Cu (copper) [Fm-3m], cleavage fracture on a (100) plane decorated with In_Cu substitutional defects, indium sheet concentration 3.92/nm², equivalent to 1 in every 4 primitive planar cells, neutral supercell, split at an interlayer distance of 1.79 Å and then relaxed, In on the exposed face by DFT (r2SCAN) -> WF (of the face with In) 4.43 eV
regular C-C bond with added Cl near the interface of SiO$_2$ on the polar faces of 4H-SiC (model 4), d = 1.1 Å into 4H-SiC, interface 1: SiO$_2$/Si-face 4H-SiC(0001) by hybrid DFT (HSE06) (remark: one site in one model; the passivant doesn't stay bonded at the defect; its depth differs with its charge; not checked against measurements) -> energy of the passivation reaction with atoms taken from or returned to Cl$_2$ molecules, for a Fermi level in the middle of the 4H-SiC band gap (negative when exothermic) 1.12 eV, energy of passivation by HCl with release of 1/2 H$_2$ (exothermic if negative), Fermi level at mid-gap of 4H-SiC 2.10 eV
amorphous In-Ga-Zn oxide (In:Ga:Zn = 5:1:3), Zn atom (bonded to 4 O; 3.77 Å from the defect) at interstitial H (charge -1; as H on metal; nearest metals In at 2.0 Å, In at 2.0 Å, Zn at 2.6 Å, Zn at 3.0 Å and Ga at 3.2 Å) by HSE06 on r²SCAN geometries (remark: such values missed their lab check; a learned potential made the glass; usually not the lowest form at this charge) -> C_Q(⁶⁷Zn) -15.5 MHz
gaseous Ru(PMe3), name: (trimethylphosphine)ruthenium by G0W0@ωB97X-D3(BJ)//ωB97X-D3(BJ) (remark: not checked against measurements) -> binding energy of occupied level 1 counted down from the HOMO, degenerate levels counted once 5.3 eV, binding energy of occupied level 2 counted down from the HOMO, degenerate levels counted once 6.4 eV, binding energy of occupied level 3 counted down from the HOMO, degenerate levels counted once 6.7 eV, binding energy of occupied level 4 counted down from the HOMO, degenerate levels counted once 7.7 eV, binding energy of occupied level 5 counted down from the HOMO, degenerate levels counted once 8.4 eV, binding energy of occupied level 6 counted down from the HOMO, degenerate levels counted once 9.9 eV
Sc(OH)F(H$_2$O)-OSc(OH)$_2$(H$_2$O) (solvent: water), unreacted, with the bond to be attacked shown as a dash by ωB97M-V/SMD//B3LYP-D4 -> Wiberg bond order between the central Sc and the leaving O 0.48, IAO atomic charge at the Sc centre 1.51 e, intrinsic atomic orbital (IAO) charge of the departing oxygen -0.85 e, highest occupied molecular orbital (HOMO) energy -10.914 eV, lowest virtual orbital energy ε$_L$ (possibly a diffuse state) 0.464 eV
[Ce(C$_6$H$_4$O$_2$)$_2$(H$_2$O)$_4$]⁻ anion in water, dodecahedral, doublet, ligand bound by 4 phenolic O; ligand, in any protonation state: catecholate by ωB97M-V/SMD//B3LYP-D4 with 12 explicit outer waters -> intrinsic atomic orbital charge summed over the explicit outer waters -0.41 e
CH$_2$CCHCC on Al/Cu-terminated η2-CuAl(001) (axis setting b < c < a) by RPBE//rev-vdW-DF2 (remark: the same calculation in rev-vdW-DF2 missed its lab check) -> ΔE$_{form}$ (ref. CH$_4$(g) and H$_2$(g)) 8.01 eV
Si$_{0.5}$Ge$_{0.5}$(100)-2×1 with one H saturating the dangling bond of each dimer atom, etch step (*Ge)(*Si)(*SiH)GeH + H2O(g) → (*Si)(*SiH)GeH(OH) + *GeH (H2O breaking the Ge-Ge back bond), reactive Ge (initial bond lengths to H, Si, Si, Ge of 1.54, 2.40, 2.46, 2.44 Å), scission of the 2.44 Å bond, 1.22 nm² supercell by HSE06-D3(BJ)//r²SCAN+rVV10 with a ωB97M-V cluster correction (remark: not checked against measurements; one random arrangement of the alloy) -> reactant adsorption energy (negative if bound) -0.25 eV, energy of the product state with respect to the non-interacting reactants 0.86 eV